DFT results

With r²SCAN-L, we obtain for RuRhNiCu [Cmm2] an average DOS within approximately ±0.2 eV of the Fermi level of 1.415 states/eV per atom and a Fermi velocity averaged over the Fermi surface of 2.668 10⁵ m/s.

With DFT (PBEsol), we obtain for Lu2 Mn2 O3 Se2 [#139] (remark: not the ground state) an average DOS within approximately ±0.2 eV of the Fermi level of 0.251 states/eV per atom, a spin polarisation near the Fermi level of -15.49 %, a G$_{VRH}$ of 37.90 GPa, an E$_{Hill}$ of 99.83 GPa, a single-crystal elastic constant C11 of 217.7 GPa and a single-crystal elastic constant C12 of 70.21 GPa.

Calculations on Bi2 Fe1 O6 Ti1 [#148] (-3% biaxial strain in the (0001) plane) with DFT (PBEsol) yield an average DOS within approximately ±0.2 eV of the Fermi level of 0.424 states/eV per atom, a spin polarisation near the Fermi level of -98.49 %, a maximum local spin moment of 3.565 μ_B, an elastic strain energy of 19.22 meV per atom and an avg. in-plane stress (+ = tension) of -8.244 GPa.

Calculations on Al1 Ir6 Zr1 [#123] (+2% uniaxial strain along [001], other dimensions held) with hybrid DFT (HSE06) yield an average DOS within approximately ±0.2 eV of the Fermi level of 0.577 states/eV per atom, an elastic strain energy of 7.420 meV per atom and a uniaxial tensile stress (negative in compression) of 8.133 GPa.

Calculations on ZnAu5P [P4/mmm] with OFR2 (remark: doubtful) yield an average DOS within approximately ±0.2 eV of the Fermi level of 0.353 states/eV per atom.

Calculations on Co1 Ni5 Pd1 Pt1 [#123] (-1% uniaxial strain along [110]) with DFT (r2SCAN) yield an average DOS within approximately ±0.2 eV of the Fermi level of 0.970 states/eV per atom, a spin polarisation near the Fermi level of -68.50 % and a maximum local spin moment of 2.079 μ_B.

Calculations on Ag1 Cu2 Pt1 [#13] (+2% biaxial strain in the (001) plane) with HLE17 yield an average DOS within approximately ±0.2 eV of the Fermi level of 0.282 states/eV per atom.

Calculations on ordered Ta$_{0.25}$Nb$_{0.75}$B [#221] (-1.6% uniaxial strain along [110]) with DFT (r2SCAN) yield an average DOS within approximately ±0.2 eV of the Fermi level of 0.208 states/eV per atom, an elastic strain energy of 3.518 meV per atom and a uniaxial tensile stress (negative in compression) of -5.868 GPa.

Calculations on Br6 Cs1 K1 U1 [#216] with PBEsol+SOC (remark: doubtful) yield an average DOS within approximately ±0.2 eV of the Fermi level of 0.705 states/eV per atom.

With AM05, we obtain for Al3 La2 Zn5 [#115] (at 1.5 GPa) (remark: doubtful) an average DOS within approximately ±0.2 eV of the Fermi level of 0.388 states/eV per atom.

With OFR2, we obtain for EuAg2Si2 [I4/mmm] an average DOS within approximately ±0.2 eV of the Fermi level of 1.293 states/eV per atom, a spin polarisation near the Fermi level of 78.71 % and a maximum local spin moment of 6.266 μ_B.

Calculations on Au2LiSb [P4/mmm] with DFT (PBEsol) yield an average DOS within approximately ±0.2 eV of the Fermi level of 0.354 states/eV per atom and a Fermi velocity averaged over the Fermi surface of 7.588 10⁵ m/s.

Calculations on La2 Mg1 [#139] with DFT (PBEsol) yield an average DOS within approximately ±0.2 eV of the Fermi level of 1.204 states/eV per atom and a Fermi velocity averaged over the Fermi surface of 3.367 10⁵ m/s.

With DFT (r2SCAN), we obtain for Ga2 In1 [#139] an average DOS within approximately ±0.2 eV of the Fermi level of 0.399 states/eV per atom, a Fermi velocity averaged over the Fermi surface of 14.01 10⁵ m/s, a single-crystal elastic constant C11 of 42.56 GPa, a single-crystal elastic constant C12 of 49.28 GPa, a single-crystal elastic constant C13 of 53.65 GPa and a single-crystal elastic constant C33 of 50.94 GPa.

Calculations on Ni3Ag2Al [C2/m] with DFT (r2SCAN) yield an average DOS within approximately ±0.2 eV of the Fermi level of 0.464 states/eV per atom.

Calculations on Mn2CuNiSe4 [P-42m] with mBEEF (remark: doubtful) yield an average DOS within approximately ±0.2 eV of the Fermi level of 0.425 states/eV per atom, a spin polarisation near the Fermi level of 100 % and a maximum local spin moment of 3.958 μ_B.

Calculations on Hf1 Na1 Te4 Ti1 [#8] with DFT (PBEsol) yield an average DOS within approximately ±0.2 eV of the Fermi level of 0.626 states/eV per atom.

With DFT (PBEsol), we obtain for C1 Cr1 Mo1 N1 [#156] (-1% biaxial strain in the (0001) plane) an average DOS within approximately ±0.2 eV of the Fermi level of 0.473 states/eV per atom, a Fermi velocity averaged over the Fermi surface of 4.299 10⁵ m/s, an elastic strain energy of 4.355 meV per atom and an avg. in-plane stress (+ = tension) of -7.567 GPa.

With DFT (LDA), we obtain for C2 Cd1 Si1 Ti4 [#187] (on the lattice of Ti4InSiC2) an average DOS within approximately ±0.2 eV of the Fermi level of 0.456 states/eV per atom.

Calculations on Cu6 Sn1 [#166] with DFT (r2SCAN) yield an average DOS within approximately ±0.2 eV of the Fermi level of 0.276 states/eV per atom.

With r²SCAN+rVV10, we obtain for Co3 Ni3 Ta1 W1 [#38] an average DOS within approximately ±0.2 eV of the Fermi level of 0.508 states/eV per atom.

With HSE12s, we obtain for Ag1 Al4 Co3 [#123] (at 1.5 GPa) (remark: doubtful: the k-mesh, or the interpolation on it, may be too coarse) an average DOS within approximately ±0.2 eV of the Fermi level of 0.236 states/eV per atom.

Calculations on LaMnSiN [P4/nmm] (-1.2% uniaxial strain along [001]) with DFT (PBEsol) yield an average DOS within approximately ±0.2 eV of the Fermi level of 0.416 states/eV per atom, a spin polarisation near the Fermi level of 20.62 %, a maximum local spin moment of 1.470 μ_B, a magnetocrystalline anisotropy energy (MAE, easy axis positive) of 0.020 meV per atom, a uniaxial magnetocrystalline anisotropy constant K$_u$ (positive for easy axis) of 0.211 MJ/m³ and a m$_L$ (most magnetic element) of 0.025 μ_B.

With LDA+SOC, we obtain for TaAu [P4/mmm] an average DOS within approximately ±0.2 eV of the Fermi level of 0.716 states/eV per atom.

Calculations on P1 Sc4 Sn1 Te2 [#10] with DFT (PBEsol) yield an average DOS within approximately ±0.2 eV of the Fermi level of 0.426 states/eV per atom.

Calculations on Cu1 Pt1 Sc1 Sn1 [#216] (on the lattice of ScPtCuGa) with DFT (r2SCAN) yield an average DOS within approximately ±0.2 eV of the Fermi level of 0.286 states/eV per atom and a Fermi velocity averaged over the Fermi surface of 5.237 10⁵ m/s.

With r²SCAN+SOC, we obtain for N1 Pd1 S1 Sc1 [#123] (on the lattice of ScNiNS) an average DOS within approximately ±0.2 eV of the Fermi level of 0.231 states/eV per atom.

With DFT (PBEsol), we obtain for Ge3 Sn4 [#12] (remark: doubtful: the average over energy may be far from the value at the Fermi level itself, and can even change the other way) an average DOS within approximately ±0.2 eV of the Fermi level of 0.456 states/eV per atom.

Calculations on C5 Si2 Ta2 Ti1 [#156] (at 10 GPa) with r²SCAN+rVV10 yield an average DOS within approximately ±0.2 eV of the Fermi level of 0.318 states/eV per atom.

Calculations on Pt3 Rh1 Si4 Sr2 [#115] with r²SCAN+rVV10 yield an average DOS within approximately ±0.2 eV of the Fermi level of 0.443 states/eV per atom.

With DFT (r2SCAN), we obtain for Ag1 Cl3 K1 [#167] (started as R3c) an average DOS within approximately ±0.2 eV of the Fermi level of 0.267 states/eV per atom and an E − E(R$\bar{3}$c) of 0.00 meV per atom.

In experiments on USb (Fm-3m), the ordered moment is 2.8 μB (NaCl type, for U). With rVV10, we obtain for rock-salt uranium antimonide an average DOS within approximately ±0.2 eV of the Fermi level of 2.749 states/eV per atom, a Fermi velocity averaged over the Fermi surface of 0.876 10⁵ m/s, a spin polarisation near the Fermi level of 87.53 % and a maximum local spin moment of 2.471 μ_B.